Computed values

amorphous 2:1:3 indium-gallium-zinc oxide, O atom (bonded to 4 In; 3.81 Å from the defect) at interstitial H (charge +1; as a hydroxyl; nearest metals Zn at 2.3 Å, In at 2.3 Å, Zn at 2.4 Å, Ga at 2.7 Å and Zn at 3.0 Å) by r2SCAN meta-GGA (remark: such values missed their lab check; a learned potential made the glass; the sign means little, as η is near 1) → quadrupole coupling C_Q of ¹⁷O -1.37 MHz, field-gradient asymmetry η 0.95
β-silicon nitride, point defect Ir_Si, atoms exchanged with reservoirs of the pure elements by HSE06 hybrid DFT (remark: a hybrid suits this metal reservoir poorly; not checked against measurements) → formation energy with Fermi level at valence band top (charge -4) 22.46 eV
biaxially strained (+1.5%) GaN(0001) with H termination outside the reaction site, reaction NH2* + H* → NH3(g) (recombinative desorption) at two neighbouring top atoms (Ga-NH2 and Ga-H), three-quarters of the surface atoms H-terminated, A = 1.08 nm² per cell by r²SCAN+rVV10 → zero-point correction to the activation barrier -0.05 eV, zero-point correction to the reaction energy (to the separated products) 0.01 eV
gas-phase reaction CH3CHCCCH2 → CH2CHCCCH2 + H by RPBE//PBE0-D3(BJ) → reaction enthalpy at 298 K 305.0 kJ/mol
clean Si(001)-(2×1) surface, band of the twist of SiH2 bonded to C and Si (one mode per cell) at the reacting site after the step Si2H6(g) → Si2H5* + H* (at the two atoms of one dimer (bare Si and bare C)), in-plane cell area of 2.4 nm² by DFT (PBEsol) (remark: not checked against measurements; the product may have lower forms; rough, from few k-points) → infrared intensity (per cell, summed over both in-plane directions) 300 km/mol
aqueous cleavage of the Si-O bond of Si(C2H5)(OH)2-OSiH3 (a cluster model of a low-k film or a silane's monolayer) by HF2⁻, 3 added explicit waters, c(etchant) = 1 mol/L, along the associative path by ωB97M-V/C-PCM//B3LYP-D4 (remark: this method missed its lab check) → Gibbs energy of the reactant complex relative to the separated reactants (25 °C) 11.5 kJ/mol, Gibbs energy of the first transition state relative to the separated reactants (Si-F forms, 25 °C) 63.4 kJ/mol, Gibbs energy of the intermediate relative to the separated reactants (adduct, 25 °C) 51.6 kJ/mol, Gibbs energy of the second transition state relative to the separated reactants (Si-O breaks and H transfer, 25 °C) 60.5 kJ/mol, Gibbs energy of the product complex relative to the separated reactants (25 °C) 19.2 kJ/mol
amorphous TiO2 with 4.1 OH per nm², reaction C5H13O2Si* + H* → C3H8 + C2H6O2Si* at a full inhibitor layer of trimethoxy(propyl)silane (bound by Si(nPr)(OMe)3 + H* → SiC5H13O2* + CH4O; 2.0 per nm²), 1.46 nm² cell by rev-vdW-DF2//r²SCAN+rVV10 (remark: r2SCAN+rVV10 missed its lab check on layers' densities and losses; a higher saddle may lie on the way; one patch of a glass that a learned potential made; other bonds change too) → activation barrier 1.88 eV
GaMe2Cl adsorbed on α-cristobalite SiO2(101) with 4.9 single silanols per nm², coverage 0.61 × 10¹⁴ cm⁻², molecular state by r²SCAN+rVV10 → deformation energy of the surface 0.30 eV, deformation energy of the adsorbate 0.22 eV, interaction energy of the deformed adsorbate and surface -1.66 eV, nonlocal dispersion term of the adsorption energy -0.28 eV